Computed values

Ba2SrCaTi4O12 in No. 139 / MACE-MPA-0 (machine-learned potential) / average volume per atom 12.6 Å3/atom